Calculations on a Ga atom (bonded to 4 O; 2.76 Å from the defect) at interstitial H (charge -1; as H on metal; nearest metals Ga at 1.5 Å, Ga at 2.8 Å, Zn at 3.0 Å, Ga at 3.1 Å and Zn at 3.7 Å) in low-density amorphous InGaZnO4 (5.24 g/cm³) with HSE06 on r²SCAN geometries (remark: such values missed their lab check; a learned potential made the glass; usually not the lowest form at this charge) yield a ⁷¹Ga quadrupolar coupling constant C_Q of 14.8 MHz.